Simulation summary

bcc W(110) / D023 Al3Zr(114) junction, bottom-to-top order, 16:2 surface-cell match, maximum strain 1.6%, 15° twist between close-packed rows of successive crystals / GGA-PBEsol (remark: the same calculation in r2SCAN missed its lab check; an idealized interface) / work of adhesion (between the lower W and the upper Al3Zr) 3.94 J/m²
methylated amorphous SiO2 with 2.8 Si-CH3/nm² and 1.4 OH/nm² (model of SiOCH), reaction O-[C6H15Si]* + Ru(EtCp)2 → O-Ru(EtCp)* + [C6H15Si]EtCp (Ru(EtCp)2 = bis(ethylcyclopentadienyl)ruthenium) at a full inhibitor layer of (tert-butyl)(dimethylamino)dimethylsilane (bound by SiMe2(tBu)(NMe2) + H* → SiC6H15* + C2H7N; 0.7 per nm²), 1.45 nm² surface unit cell, gas-phase pressure of 10 Pa / transition-state theory on r²SCAN+rVV10 (remark: not checked against measurements; a structure isn't fully relaxed; from a constrained structure, not a true saddle; one patch of a glass that a learned potential made; the final products' energy is unknown; the slab may have a lower form; with estimated vibrations) / log10 of the net rate per site in s⁻¹, ignoring competing reactions (150 °C) -32.5 / log10 of the net rate per site in s⁻¹, ignoring competing reactions (250 °C) -26.5 / log10 of the net rate per site in s⁻¹, ignoring competing reactions (350 °C) -22.4
thermal ALD of NiAl on Al/Ni-terminated NiAl(110) from Ni(EtCp)2, then AlH(CH3)2, doses: 10 Pa for 2 s then 100 Pa for 10 s, with 5 s purges / a mean-field microkinetic model on r²SCAN+rVV10//rev-vdW-DF2 (worse than guessing on published processes) (remark: this model missed its lab check; growth from the precursor alone may be false; the model has no sink for the precursor's carbon, so any that stays limits growth; saturation is unsure, as dense layers rebuild the surface; no growth of NiAl, with solid C favoured; that may be false, as this functional puts deposition too far uphill) / net Al growth per cycle (100 °C) 0.00 atoms/nm² / net Ni growth per cycle (100 °C) 0.00 atoms/nm²
a-Si2N2O with mixed termination (1.7 NH2 + 3.4 OH + 3.4 NH per nm²), reaction N-H* + MoCl5 → N-MoCl4* + HCl at a full inhibitor layer of (dimethylamino)trimethylsilane (bound by SiMe3(NMe2) + H* → SiC3H9* + C2H7N; 2.5 per nm²), 1.18 nm² surface unit cell, gas-phase pressure of 10 Pa / transition-state theory on HSE06-D3(BJ)//r²SCAN+rVV10 (remark: not checked against measurements; its edge-sharing tetrahedra may be unusually reactive; its electronic state is in doubt; one patch of a glass that a learned potential made; the slab has a lower form; with estimated vibrations) / log10 of the net rate per site in s⁻¹, ignoring competing reactions (250 °C) -1.9 / log10 of the net rate per site in s⁻¹, ignoring competing reactions (400 °C) -2.2 / log10 of the net rate per site in s⁻¹, ignoring competing reactions (550 °C) -2.3
single scandium solute atom on a substitutional site 2.1 Å below the (110) surface of molybdenum / r²SCAN+rVV10 on rescaled rev-vdW-DF2 geometries (remark: the same calculation in rev-vdW-DF2 missed its lab check on pure metals) / substitution energy (Sc taken from solid Sc, Mo returned to solid Mo) -0.02 eV / segregation energy (from the like site 4.4 Å deep, negative if this site is favored) 0.11 eV
hexagonal Co [P6_3/mmc, #194], unsupported 0.79-nm-thick nanosheet with (0001) faces, made, thickness 4 ML, temperature 300 K, current direction [11-20], resolved by atomic-sphere weights / GGA-PBEsol (remark: a lower magnetic state may have been missed) / share of the ballistic conductance (layer 1 from the top) 26.6 % / share of the ballistic conductance (layer 2 from the top) 23.4 %
amorphous HfO2 with 6.7×10¹⁴ OH/cm², reaction [C6H6N]* + MoO2Cl2 → Cl* + [C6H6N]MoO2Cl at a full inhibitor layer of aniline (bound by aniline + OH* → C6H6N* + H2O; 4.2 per nm²), less one molecule per cell,, 1.19 nm² surface unit cell, gas-phase pressure of 10 Pa / transition-state theory on r²SCAN+rVV10 (remark: not checked against measurements; from a constrained structure, not a true saddle; one patch of a glass that a learned potential made; the constraint may raise the top; with estimated vibrations) / log10 of the prefactor of the reaction from the adsorbed state in s⁻¹ (400 °C) 13.2 / log10 of the rate constant of the reaction from the adsorbed state in s⁻¹ (400 °C) 3.5
diamond cubic Si [Fd-3m, #227], Au_Si-Si_i associate, in the q = -1 charge state / r²SCAN (remark: such values missed their lab check; one k-point can split like atoms by about 0.3 eV; the frozen core may make Si's shifts 10 to 20% too large) / initial-state Si 2p binding-energy shift from the perfect crystal (mean over 3 atoms 4.6 Å from the defect's centre) -0.41 eV / initial-state Si 2p binding-energy shift from the perfect crystal (mean over 3 atoms 5.5 Å from the defect's centre) -0.36 eV
dissociation of adsorbed SiClF3 into SiF3* and Cl* on Si-terminated NiSi2(111) / harmonic transition-state theory on RPBE//rev-vdW-DF2 / log10 of the backward rate constant in s⁻¹ (300 °C, per site at unit coverages) -2.0 / log10 of the reaction probability per collision from the gas (300 °C) -13.7
gaseous SiHBr, name: bromosilylene / binary-encounter-Bethe (BEB) theory on Hartree-Fock orbitals with an ωB97M-V threshold (remark: not checked against measurements) / peak total electron-impact ionization cross section 8.19 Å² / electron energy at the peak of the ionization cross section 56 eV
cyclo[CCHCHCHCHCH] adsorbed on N/Ti-terminated TiN(100) / r²SCAN+rVV10//rev-vdW-DF2 (remark: the same calculation in rev-vdW-DF2 missed its lab check) / formation energy (against CH4(g) and H2(g)) 7.33 eV
gaseous TaH2F, name: fluorodihydridotantalum / ωB97M-V//ωB97X-D3(BJ) / ground-state spin multiplicity 3
Si-terminated IrSi(011) with adsorbed cyclo[C(CH2CH3)(SiH)CHCHCHCH] (axes b < a < c) / rev-vdW-DF2 / net Bader charge on the adsorbate -0.47 e / work function change on adsorption (one adsorbate per 1.57 nm²) -0.55 eV / highest harmonic wavenumber of the adsorbate 3106 cm-1
F⁻ formation from gaseous CHF2CF2 by electron-induced ion-pair dissociation, leaving CHF2CF⁺, parent molecule: 1,1,2,2-tetrafluoroethyl radical / B2GP-PLYP-D3(BJ)//ωB97X-D3(BJ) (remark: not checked against measurements) / thermochemical threshold energy at 0 K 11.40 eV
Cu(111) slab, initially bare, with Br surface coverage of 13.7 atoms per square nanometre, reaction 1/2 Br2(g) → Br(surface), 0.66 nm² supercell / rev-vdW-DF2//r²SCAN+rVV10 (remark: r2SCAN+rVV10 missed its lab check; a rebuilt layer, which a real surface needn't reach) / mean reaction energy (from zero up to this coverage) -1.15 eV / mean reaction energy (from 9.1 per nm² up to this coverage) -0.84 eV
single Cs atom on free-standing graphene with a four-atom hole made by removing one C and the three atoms bonded to it, whose 6 rim atoms each carry one H, TS for passing through the sheet / r²SCAN+rVV10 / deformation energy of the sheet 2.05 eV